Simulation summary

titanium monosilicide (Pnma), Ni impurity, Δμi ≤ 0 and vacancy E_f ≥ 0 as the only bounds on the rich limits, no limits from other compounds by r²SCAN (remark: this method missed its lab check) -> equilibrium activation energy Q for diffusion via Ti vacancies in the Ti-rich limit, measured from its lowest-energy site 9.49 eV, equilibrium activation energy for diffusion by the Ti vacancy mechanism, relative to its most stable site (Si-rich limit) 4.66 eV